* orthorhombic Cs2PdHgI5Cl (Fmm2, orthorhombic): PBE (remark: doubtful: the cell and its end members may not have kept one structure) enthalpy of mixing ΔH_mix from the I4/mmm end members Cs2PdHgCl6 and Cs2PdHgI6 3.257 meV atom⁻¹